Calculated properties

Li4Be3(PO4)3Cl (space group P-43n), electrons | HSE06 + spin-orbit coupling | Seebeck coefficient S at T = 300 K and doping concentration 1e+18 cm⁻³ -418 μV K⁻¹ | Seebeck coefficient S at T = 300 K and doping concentration 1e+19 cm⁻³ -226 μV K⁻¹ | Seebeck coefficient S at T = 300 K and doping concentration 1e+20 cm⁻³ -75 μV K⁻¹
CoGe (space group Pnma) | r2SCAN+U and PBEsol+U | frequency of the strongest IR mode 223 cm⁻¹ | absolute infrared intensity of the most intense band 426 km/mol | sum of infrared (IR) band intensities 1222 km/mol | highest polar longitudinal optical phonon frequency 307 cm⁻¹